{"formula": "MoSi2-type Au2Al", "sg": "I4/mmm", "case": "(110)-plane biaxial strain: +3%, cell clamped out of plane", "xc": "PET-OMAD-S (machine-learned potential)", "energy relative to the unstrained cell [meV/atom]": 25.63, "mean in-plane stress, positive in tension [GPa]": 7.721}